Relaxed structures from a DFT study of these cases:
- a single Ru adatom on Si(111), with one H on each top Si atom
- a 2-atom Ru cluster on Si(111), with one H on each top Si atom
- a 3-atom Ru cluster on Si(111), with one H on each top Si atom

They can include metastable forms and reference structures, such as a clean host or a free molecule. Learned potentials proposed many of the starting structures, and made any amorphous part.

A slab (H18RuSi54, net moment 2 μB), relaxed in r2SCAN+rVV10 with the first 27 atoms held:
73
Lattice="11.531 0 0 -5.7655 9.9861 0 0 0 28.5" pbc="T T F"
H 1.922 1.11 2
H 5.766 1.11 2
H 9.609 1.11 2
H 0 4.438 2
H 3.844 4.438 2
H 7.687 4.438 2
H -1.922 7.767 2
H 1.922 7.767 2
H 5.766 7.767 2
Si 1.922 1.11 3.496
Si 5.766 1.11 3.496
Si 9.609 1.11 3.496
Si 0 4.438 3.496
Si 3.844 4.438 3.496
Si 7.687 4.438 3.496
Si -1.922 7.767 3.496
Si 1.922 7.767 3.496
Si 5.766 7.767 3.496
Si 0 0 4.28
Si 3.844 0 4.28
Si 7.687 0 4.28
Si -1.922 3.329 4.28
Si 1.922 3.329 4.28
Si 5.766 3.329 4.28
Si -3.844 6.657 4.28
Si 0 6.657 4.28
Si 3.844 6.657 4.28
Si 0.002 0.007 6.624
Si 3.878 0.02 6.623
Si 7.655 0.019 6.623
Si -1.919 3.33 6.629
Si 1.919 3.33 6.629
Si 5.766 3.29 6.623
Si -3.838 6.655 6.625
Si 0 6.654 6.629
Si 3.838 6.653 6.624
Si 0 2.217 7.42
Si 3.835 2.224 7.426
Si 7.696 2.224 7.426
Si -1.924 5.549 7.42
Si 1.923 5.548 7.42
Si 5.766 5.476 7.388
Si -3.781 8.913 7.387
Si 0 8.866 7.426
Si 3.782 8.912 7.388
Ru 5.766 7.767 8.173
Si 0 2.226 9.763
Si 3.842 2.22 9.774
Si 7.688 2.22 9.775
Si -1.916 5.545 9.763
Si 1.916 5.544 9.763
Si 5.765 5.554 9.779
Si -3.849 8.873 9.778
Si 0 8.875 9.775
Si 3.848 8.874 9.78
Si 1.911 1.109 10.521
Si 5.765 1.109 10.531
Si 9.62 1.11 10.522
Si 0 4.438 10.532
Si 3.838 4.447 10.521
Si 7.692 4.448 10.522
Si -1.928 7.758 10.521
Si 1.927 7.758 10.521
Si 5.765 7.767 10.638
H 1.903 1.11 12.017
H 5.764 1.109 12.027
H 9.628 1.111 12.018
H 0 4.438 12.027
H 3.834 4.454 12.017
H 7.697 4.454 12.018
H -1.931 7.75 12.017
H 1.93 7.75 12.017
H 5.768 7.766 12.131

A slab (H18RuSi54, net moment 0.4 μB), relaxed in PBEsol with the first 27 atoms held:
73
Lattice="11.531 0 0 -5.7655 9.9861 0 0 0 28.5" pbc="T T F"
H 1.922 1.11 2
H 5.766 1.11 2
H 9.609 1.11 2
H 0 4.438 2
H 3.844 4.438 2
H 7.687 4.438 2
H -1.922 7.767 2
H 1.922 7.767 2
H 5.766 7.767 2
Si 1.922 1.11 3.496
Si 5.766 1.11 3.496
Si 9.609 1.11 3.496
Si 0 4.438 3.496
Si 3.844 4.438 3.496
Si 7.687 4.438 3.496
Si -1.922 7.767 3.496
Si 1.922 7.767 3.496
Si 5.766 7.767 3.496
Si 0 0 4.28
Si 3.844 0 4.28
Si 7.687 0 4.28
Si -1.922 3.329 4.28
Si 1.922 3.329 4.28
Si 5.766 3.329 4.28
Si -3.844 6.657 4.28
Si 0 6.657 4.28
Si 3.844 6.657 4.28
Si 3.884 0.023 6.618
Si 7.648 0.023 6.618
Si -1.922 3.329 6.624
Si 1.922 3.329 6.624
Si 5.766 3.282 6.618
Si 0 6.657 6.624
Si 3.855 6.664 6.624
Si 7.676 6.664 6.624
Si 5.766 9.973 6.624
Si 0 2.211 7.412
Si 3.834 2.225 7.426
Si 7.697 2.225 7.427
Si 5.765 5.461 7.355
Si -1.93 5.552 7.412
Si 1.929 5.552 7.412
Si -3.768 8.92 7.355
Si 0 8.865 7.427
Si 3.768 8.92 7.355
Ru 5.766 7.767 8.144
Si 0 2.229 9.75
Si 5.766 5.565 9.726
Si -3.858 8.868 9.725
Si 3.858 8.868 9.726
Si 3.842 2.22 9.772
Si 7.689 2.22 9.772
Si -1.913 5.543 9.75
Si 1.913 5.543 9.75
Si 0 8.875 9.772
Si 1.905 1.1 10.496
Si 5.765 1.11 10.524
Si 9.626 1.1 10.497
Si 0 4.438 10.521
Si 3.844 4.458 10.497
Si 7.687 4.458 10.497
Si -1.939 7.758 10.497
Si 1.939 7.757 10.497
Si 5.765 7.767 10.599
H 1.889 1.074 12.004
H 5.765 1.11 12.031
H 9.642 1.075 12.004
H 0 4.438 12.028
H 3.858 4.485 12.005
H 7.673 4.484 12.004
H -1.969 7.757 12.004
H 1.969 7.756 12.005
H 5.766 7.767 12.104

A slab (H18RuSi54, net moment 0.5 μB), relaxed in rev-vdW-DF2 with the first 27 atoms held:
73
Lattice="11.531 0 0 -5.7655 9.9861 0 0 0 28.5" pbc="T T F"
H 1.922 1.11 2
H 5.766 1.11 2
H 9.609 1.11 2
H 0 4.438 2
H 3.844 4.438 2
H 7.687 4.438 2
H -1.922 7.767 2
H 1.922 7.767 2
H 5.766 7.767 2
Si 1.922 1.11 3.496
Si 5.766 1.11 3.496
Si 9.609 1.11 3.496
Si 0 4.438 3.496
Si 3.844 4.438 3.496
Si 7.687 4.438 3.496
Si -1.922 7.767 3.496
Si 1.922 7.767 3.496
Si 5.766 7.767 3.496
Si 0 0 4.28
Si 3.844 0 4.28
Si 7.687 0 4.28
Si -1.922 3.329 4.28
Si 1.922 3.329 4.28
Si 5.766 3.329 4.28
Si -3.844 6.657 4.28
Si 0 6.657 4.28
Si 3.844 6.657 4.28
Si 3.884 0.023 6.629
Si 7.647 0.023 6.63
Si -1.921 3.329 6.636
Si 1.921 3.329 6.636
Si 5.766 3.282 6.63
Si 0 6.657 6.636
Si 3.85 6.661 6.634
Si 7.681 6.661 6.634
Si 5.766 9.979 6.634
Si 0 2.213 7.436
Si 5.765 5.46 7.384
Si -1.927 5.551 7.436
Si 1.927 5.551 7.436
Si -3.767 8.921 7.383
Si 3.768 8.921 7.384
Si 3.834 2.224 7.45
Si 7.697 2.224 7.45
Si 0 8.866 7.45
Ru 5.766 7.767 8.179
Si 0 2.227 9.785
Si 3.843 2.22 9.807
Si 7.688 2.22 9.807
Si -1.915 5.544 9.785
Si 1.915 5.544 9.785
Si 5.765 5.557 9.769
Si -3.852 8.872 9.769
Si 0 8.875 9.807
Si 3.852 8.872 9.769
Si 1.906 1.103 10.548
Si 9.625 1.103 10.548
Si 3.842 4.455 10.548
Si 7.689 4.455 10.548
Si -1.936 7.757 10.548
Si 1.935 7.757 10.548
Si 5.766 1.109 10.571
Si 0 4.438 10.565
Si 5.766 7.767 10.647
H 1.89 1.083 12.054
H 5.765 1.109 12.078
H 9.641 1.083 12.055
H 0 4.438 12.07
H 3.85 4.479 12.055
H 7.68 4.479 12.055
H -1.961 7.753 12.055
H 1.96 7.753 12.055
H 5.766 7.767 12.151

A slab (H18Ru2Si54), relaxed in r2SCAN+rVV10 with the first 27 atoms held:
74
Lattice="11.531 0 0 -5.7655 9.9861 0 0 0 28.5" pbc="T T F"
H 1.922 1.11 2
H 5.766 1.11 2
H 9.609 1.11 2
H 0 4.438 2
H 3.844 4.438 2
H 7.687 4.438 2
H -1.922 7.767 2
H 1.922 7.767 2
H 5.766 7.767 2
Si 1.922 1.11 3.496
Si 5.766 1.11 3.496
Si 9.609 1.11 3.496
Si 0 4.438 3.496
Si 3.844 4.438 3.496
Si 7.687 4.438 3.496
Si -1.922 7.767 3.496
Si 1.922 7.767 3.496
Si 5.766 7.767 3.496
Si 0 0 4.28
Si 3.844 0 4.28
Si 7.687 0 4.28
Si -1.922 3.329 4.28
Si 1.922 3.329 4.28
Si 5.766 3.329 4.28
Si -3.844 6.657 4.28
Si 0 6.657 4.28
Si 3.844 6.657 4.28
Si 0.022 0.029 6.597
Si 3.909 0.102 6.601
Si 7.577 0.054 6.596
Si 9.609 3.309 6.63
Si 1.925 3.352 6.637
Si 5.758 3.387 6.64
Si -3.824 6.707 6.648
Si -0.008 6.658 6.631
Si 3.875 6.741 6.642
Si 3.757 9.019 7.235
Si 0.012 2.213 7.418
Si 7.664 2.245 7.423
Si 3.848 2.281 7.449
Si -1.934 5.522 7.425
Si -3.663 8.919 7.362
Si -0.033 8.865 7.421
Si 1.884 5.54 7.486
Si 5.714 5.514 7.596
Ru 5.805 7.928 8.008
Ru 3.792 6.309 9.17
Si 3.84 8.79 9.543
Si -3.84 8.731 9.687
Si -0.031 2.053 9.755
Si 3.784 2.12 9.797
Si 7.688 2.101 9.77
Si -1.891 5.449 9.769
Si 1.697 5.39 9.808
Si 0 8.811 9.765
Si 5.8 5.269 10.002
Si 1.88 0.935 10.507
Si 9.59 0.923 10.495
Si 5.741 1.04 10.536
Si 1.9 7.605 10.462
Si 5.689 7.563 10.479
Si -1.924 7.659 10.521
Si -0.091 4.212 10.625
Si 3.78 4.295 10.64
Si 7.798 4.289 10.593
H 2.098 7.721 11.936
H 5.482 7.918 11.915
H 1.872 0.94 12.002
H 9.613 0.888 11.99
H 5.756 1.043 12.032
H -1.951 7.687 12.016
H -0.119 4.233 12.118
H 7.862 4.283 12.087
H 3.539 4.395 12.108

A slab (H18Ru2Si54), relaxed in PBEsol with the first 27 atoms held:
74
Lattice="11.531 0 0 -5.7655 9.9861 0 0 0 28.5" pbc="T T F"
H 1.922 1.11 2
H 5.766 1.11 2
H 9.609 1.11 2
H 0 4.438 2
H 3.844 4.438 2
H 7.687 4.438 2
H -1.922 7.767 2
H 1.922 7.767 2
H 5.766 7.767 2
Si 1.922 1.11 3.496
Si 5.766 1.11 3.496
Si 9.609 1.11 3.496
Si 0 4.438 3.496
Si 3.844 4.438 3.496
Si 7.687 4.438 3.496
Si -1.922 7.767 3.496
Si 1.922 7.767 3.496
Si 5.766 7.767 3.496
Si 0 0 4.28
Si 3.844 0 4.28
Si 7.687 0 4.28
Si -1.922 3.329 4.28
Si 1.922 3.329 4.28
Si 5.766 3.329 4.28
Si -3.844 6.657 4.28
Si 0 6.657 4.28
Si 3.844 6.657 4.28
Si 0.033 0.029 6.596
Si 3.92 0.123 6.596
Si 7.556 0.074 6.589
Si 9.61 3.311 6.627
Si 1.923 3.36 6.633
Si 5.758 3.404 6.635
Si -3.827 6.717 6.645
Si -0.009 6.66 6.627
Si 3.873 6.76 6.642
Si 3.745 9.041 7.204
Si 0.013 2.215 7.412
Si 3.85 2.3 7.447
Si 7.66 2.26 7.42
Si -1.936 5.526 7.419
Si -3.649 8.93 7.351
Si -0.039 8.866 7.418
Si 1.886 5.546 7.482
Si 5.724 5.521 7.604
Ru 5.807 7.932 8
Ru 3.79 6.311 9.146
Si 3.837 8.783 9.505
Si -0.032 2.037 9.746
Si -3.84 8.722 9.671
Si 3.781 2.12 9.789
Si 7.693 2.094 9.764
Si -1.885 5.447 9.761
Si 1.679 5.38 9.797
Si 0.006 8.81 9.758
Si 5.804 5.249 9.995
Si 5.696 7.546 10.45
Si 1.907 7.595 10.44
Si 1.882 0.924 10.492
Si 9.591 0.903 10.482
Si 5.741 1.041 10.525
Si -1.92 7.658 10.508
Si -0.101 4.193 10.623
Si 3.763 4.302 10.617
Si 7.811 4.278 10.592
H 2.117 7.722 11.924
H 5.449 7.954 11.878
H 1.874 0.931 12
H 9.615 0.867 11.989
H 5.756 1.043 12.032
H -1.952 7.688 12.015
H -0.124 4.22 12.127
H 7.872 4.278 12.098
H 3.531 4.415 12.098

A slab (H18Ru2Si54), relaxed in rev-vdW-DF2 with the first 27 atoms held:
74
Lattice="11.531 0 0 -5.7655 9.9861 0 0 0 28.5" pbc="T T F"
H 1.922 1.11 2
H 5.766 1.11 2
H 9.609 1.11 2
H 0 4.438 2
H 3.844 4.438 2
H 7.687 4.438 2
H -1.922 7.767 2
H 1.922 7.767 2
H 5.766 7.767 2
Si 1.922 1.11 3.496
Si 5.766 1.11 3.496
Si 9.609 1.11 3.496
Si 0 4.438 3.496
Si 3.844 4.438 3.496
Si 7.687 4.438 3.496
Si -1.922 7.767 3.496
Si 1.922 7.767 3.496
Si 5.766 7.767 3.496
Si 0 0 4.28
Si 3.844 0 4.28
Si 7.687 0 4.28
Si -1.922 3.329 4.28
Si 1.922 3.329 4.28
Si 5.766 3.329 4.28
Si -3.844 6.657 4.28
Si 0 6.657 4.28
Si 3.844 6.657 4.28
Si 0.023 0.023 6.604
Si 3.917 0.114 6.609
Si 7.562 0.068 6.6
Si 9.61 3.307 6.639
Si 1.923 3.351 6.645
Si 5.757 3.396 6.65
Si -0.008 6.659 6.638
Si -3.821 6.711 6.656
Si 3.867 6.744 6.651
Si 3.74 9.024 7.238
Si 0.012 2.208 7.434
Si 7.661 2.253 7.442
Si -1.934 5.52 7.442
Si -3.651 8.924 7.379
Si -0.035 8.865 7.441
Si 3.849 2.29 7.473
Si 1.884 5.538 7.503
Si 5.719 5.508 7.64
Ru 5.806 7.916 8.028
Ru 3.798 6.295 9.214
Si 3.827 8.782 9.551
Si -3.831 8.721 9.712
Si -0.031 2.036 9.778
Si 3.781 2.118 9.829
Si 7.691 2.092 9.797
Si -1.883 5.443 9.793
Si 1.684 5.384 9.832
Si 0.003 8.809 9.792
Si 5.809 5.251 10.064
Si 1.881 0.924 10.542
Si 9.591 0.906 10.527
Si 1.896 7.597 10.503
Si 5.701 7.557 10.515
Si 5.741 1.038 10.572
Si 7.817 4.274 10.638
Si -1.916 7.651 10.558
Si -0.094 4.193 10.662
Si 3.778 4.288 10.693
H 5.46 7.962 11.943
H 1.87 0.931 12.048
H 9.613 0.87 12.032
H 2.091 7.719 11.987
H 5.759 1.041 12.078
H 7.891 4.266 12.142
H -1.944 7.678 12.064
H -0.119 4.218 12.165
H 3.512 4.385 12.168

A slab (H18Ru3Si54, net moment 1 μB), relaxed in r2SCAN+rVV10 with the first 27 atoms held:
75
Lattice="11.531 0 0 -5.7655 9.9861 0 0 0 28.5" pbc="T T F"
H 1.922 1.11 2
H 5.766 1.11 2
H 9.609 1.11 2
H 0 4.438 2
H 3.844 4.438 2
H 7.687 4.438 2
H -1.922 7.767 2
H 1.922 7.767 2
H 5.766 7.767 2
Si 1.922 1.11 3.496
Si 5.766 1.11 3.496
Si 9.609 1.11 3.496
Si 0 4.438 3.496
Si 3.844 4.438 3.496
Si 7.687 4.438 3.496
Si -1.922 7.767 3.496
Si 1.922 7.767 3.496
Si 5.766 7.767 3.496
Si 0 0 4.28
Si 3.844 0 4.28
Si 7.687 0 4.28
Si -1.922 3.329 4.28
Si 1.922 3.329 4.28
Si 5.766 3.329 4.28
Si -3.844 6.657 4.28
Si 0 6.657 4.28
Si 3.844 6.657 4.28
Si 0 0.001 6.587
Si 3.965 0.117 6.586
Si 7.566 0.117 6.586
Si 1.928 3.308 6.642
Si 9.603 3.308 6.642
Si -3.808 6.749 6.643
Si 0 6.651 6.638
Si 3.809 6.749 6.643
Si 5.766 3.421 6.658
Si -3.683 8.982 7.253
Si 3.683 8.982 7.253
Si 0 2.178 7.422
Si -1.926 5.51 7.448
Si 1.926 5.51 7.448
Si 0 8.854 7.422
Si 3.872 2.274 7.466
Si 7.66 2.274 7.466
Si 5.766 5.495 7.732
Ru 5.766 7.825 7.956
Ru 3.951 6.15 9.356
Ru 7.58 6.15 9.356
Si -3.766 8.677 9.532
Si 3.765 8.677 9.532
Si 0 1.923 9.755
Si 3.808 2.015 9.811
Si 7.723 2.015 9.811
Si -1.747 5.336 9.797
Si 1.747 5.336 9.797
Si 0 8.739 9.766
Si 5.766 5.015 10.251
Si 5.765 7.505 10.365
Si 1.917 0.799 10.498
Si 9.615 0.799 10.498
Si -1.897 7.541 10.523
Si 1.896 7.542 10.523
Si 5.765 0.951 10.563
Si 0 4.078 10.628
Si 3.654 4.137 10.746
Si 7.878 4.136 10.746
H 5.764 7.904 11.803
H 1.898 0.77 11.993
H 9.634 0.77 11.993
H -2.035 7.632 12.005
H 2.035 7.632 12.005
H 5.766 0.961 12.059
H 0 4.131 12.119
H 3.435 4.153 12.22
H 8.096 4.152 12.22

A slab (H18Ru3Si54, net moment 0.5 μB), relaxed in PBEsol with the first 27 atoms held:
75
Lattice="11.531 0 0 -5.7655 9.9861 0 0 0 28.5" pbc="T T F"
H 1.922 1.11 2
H 5.766 1.11 2
H 9.609 1.11 2
H 0 4.438 2
H 3.844 4.438 2
H 7.687 4.438 2
H -1.922 7.767 2
H 1.922 7.767 2
H 5.766 7.767 2
Si 1.922 1.11 3.496
Si 5.766 1.11 3.496
Si 9.609 1.11 3.496
Si 0 4.438 3.496
Si 3.844 4.438 3.496
Si 7.687 4.438 3.496
Si -1.922 7.767 3.496
Si 1.922 7.767 3.496
Si 5.766 7.767 3.496
Si 0 0 4.28
Si 3.844 0 4.28
Si 7.687 0 4.28
Si -1.922 3.329 4.28
Si 1.922 3.329 4.28
Si 5.766 3.329 4.28
Si -3.844 6.657 4.28
Si 0 6.657 4.28
Si 3.844 6.657 4.28
Si 0 0.006 6.585
Si 3.988 0.15 6.581
Si 7.543 0.15 6.581
Si 1.925 3.317 6.637
Si 9.607 3.317 6.637
Si 5.766 3.435 6.646
Si 0 6.663 6.63
Si -3.803 6.779 6.645
Si 3.803 6.779 6.645
Si -3.669 9.016 7.227
Si 3.67 9.016 7.227
Si 0 2.184 7.418
Si -1.921 5.519 7.439
Si 1.922 5.52 7.439
Si 0 8.862 7.419
Si 3.873 2.303 7.466
Si 7.658 2.303 7.466
Si 5.766 5.495 7.723
Ru 5.766 7.827 7.943
Ru 3.914 6.164 9.298
Ru 7.617 6.165 9.299
Si -3.766 8.667 9.5
Si 3.767 8.668 9.5
Si 0 1.896 9.746
Si 3.804 2.028 9.805
Si 7.727 2.028 9.805
Si -1.699 5.341 9.769
Si 1.7 5.341 9.769
Si 0 8.754 9.76
Si 5.766 5.002 10.188
Si 5.765 7.474 10.335
Si 1.922 0.782 10.484
Si 9.609 0.782 10.484
Si -1.893 7.537 10.495
Si 1.894 7.537 10.494
Si 5.766 0.973 10.554
Si 0 4.043 10.639
Si 3.633 4.165 10.705
Si 7.898 4.165 10.705
H 5.762 7.885 11.781
H 1.904 0.75 11.99
H 9.628 0.75 11.99
H -2.049 7.621 11.987
H 2.051 7.621 11.987
H 5.765 0.98 12.061
H 0 4.114 12.141
H 3.436 4.212 12.193
H 8.096 4.211 12.194

A slab (H18Ru3Si54, net moment 0.4 μB), relaxed in rev-vdW-DF2 with the first 27 atoms held:
75
Lattice="11.531 0 0 -5.7655 9.9861 0 0 0 28.5" pbc="T T F"
H 1.922 1.11 2
H 5.766 1.11 2
H 9.609 1.11 2
H 0 4.438 2
H 3.844 4.438 2
H 7.687 4.438 2
H -1.922 7.767 2
H 1.922 7.767 2
H 5.766 7.767 2
Si 1.922 1.11 3.496
Si 5.766 1.11 3.496
Si 9.609 1.11 3.496
Si 0 4.438 3.496
Si 3.844 4.438 3.496
Si 7.687 4.438 3.496
Si -1.922 7.767 3.496
Si 1.922 7.767 3.496
Si 5.766 7.767 3.496
Si 0 0 4.28
Si 3.844 0 4.28
Si 7.687 0 4.28
Si -1.922 3.329 4.28
Si 1.922 3.329 4.28
Si 5.766 3.329 4.28
Si -3.844 6.657 4.28
Si 0 6.657 4.28
Si 3.844 6.657 4.28
Si 3.974 0.126 6.597
Si 7.558 0.126 6.597
Si 0 6.643 6.644
Si -3.812 6.757 6.642
Si 3.812 6.757 6.642
Si 5.766 9.967 6.597
Si 1.927 3.306 6.652
Si 9.605 3.307 6.652
Si 5.766 3.414 6.672
Si -3.673 8.98 7.271
Si 3.674 8.98 7.27
Si 0 2.165 7.437
Si 0 8.846 7.437
Si 3.871 2.279 7.495
Si 7.661 2.279 7.495
Si -1.94 5.514 7.463
Si 1.94 5.514 7.463
Si 5.766 5.415 7.866
Ru 5.766 7.735 7.959
Ru 3.947 6.121 9.436
Ru 7.585 6.121 9.436
Si -3.752 8.647 9.557
Si 3.755 8.647 9.556
Si 0.001 1.885 9.775
Si 3.804 2.012 9.849
Si 7.728 2.013 9.849
Si -1.714 5.335 9.814
Si 1.715 5.335 9.814
Si 0.001 8.748 9.79
Si 5.766 5.006 10.432
Si 5.766 7.512 10.423
Si 1.92 0.769 10.532
Si 9.612 0.769 10.532
Si 5.766 0.956 10.605
Si -1.873 7.528 10.57
Si 1.875 7.529 10.569
Si 0.001 4.035 10.669
Si 3.625 4.119 10.822
Si 7.907 4.12 10.823
H 5.768 7.949 11.861
H 1.893 0.735 12.037
H 9.639 0.735 12.037
H 5.766 0.957 12.111
H -2.004 7.625 12.063
H 2.006 7.626 12.062
H 0.001 4.103 12.17
H 3.335 4.115 12.294
H 8.197 4.115 12.295
